Calculated properties

rev-vdW-DF2 run on cluster of 5 Au atoms on a single layer of 1T-SnS2, best structure from the search, no reaction with the substrate (remark: the same calculation in r2SCAN+rVV10 missed its lab check) finished: ΔE per atom relative to bulk metal = 1.03 eV, cluster binding energy per atom with respect to atoms in vacuum (> 0 if bound) = 2.34 eV, fragmentation energy, N → 3 + 2 atoms, both fragments adsorbed = 1.23 eV
r2SCAN+rVV10 run on Ru_4 adsorbed on TMS-functionalized α-cristobalite SiO2(101) (2.4 O-TMS and 2.4 OH groups per nm²), best structure from the search, no reaction with the substrate (remark: this method missed its lab check; may include a change of the surface itself; an atom lies within the surface; the flat form isn't level) finished: ΔE per atom relative to bulk metal = 3.53 eV, cluster binding energy per atom with respect to atoms in vacuum (> 0 if bound) = 3.14 eV